Simulation summary

formula; space group; system; method; result
IrCu2Al3; Fmm2, #42; at 1.5 GPa; r2SCAN; "lattice constant a 4.597 Å; cell parameter along the b axis 8.276 Å; lattice parameter c 8.556 Å; density ρ 8.167 g/cm^3; mean nearest-neighbour (NN) spacing 2.410 Å; minimum first-shell distance around Cu 2.299 Å"
Pb3GeSn2; Cm, #8; -; PBE; calculated bandgap energy 0.0 eV